## hexagonal GaN, Cr substituting for Ga, charge +1, spin 1, about C3v symmetry, nucleus: Ga with 4 N at 1.94 to 1.96 Å, 6.07 Å from the atom with the most spin, mean of 6 alike
HSE06 results
remark: the isotropic part lacks core polarization
principal ⁶⁹Ga hyperfine value (smallest in size): 0.65 MHz
principal ⁶⁹Ga hyperfine value (middle in size): 0.68 MHz
principal ⁶⁹Ga hyperfine value (largest in size): 0.91 MHz

## monoclinic ZnGaInO$_4$ (P2/m), Li–Si defect pair (Li$_{Zn}$–Si$_{Ga}$), Ga and Zn ordered in rows, charge +1, spin 1/2, about C1 symmetry, nucleus: Ga with 4 O at 1.84 to 1.87 Å, 2.66 Å from the atom with the most spin
HSE06 results
remark: the isotropic part lacks core polarization
principal ⁶⁹Ga hyperfine value (smallest in size): -31.0 MHz
principal ⁶⁹Ga hyperfine value (middle in size): -31.4 MHz
principal ⁶⁹Ga hyperfine value (largest in size): -31.9 MHz

## beta-Ga$_2$O$_3$, interstitial N atom, charge 0, spin 1/2, about C1 symmetry, nucleus: Ga with 3 O at 1.82 to 1.84 Å and 1 N at 1.89 Å, 1.89 Å from the atom with the most spin
HSE06 results
remark: the isotropic part lacks core polarization
principal ⁶⁹Ga hyperfine value (smallest in size): -61.2 MHz
principal ⁶⁹Ga hyperfine value (middle in size): -75.0 MHz
principal ⁶⁹Ga hyperfine value (largest in size): -79.0 MHz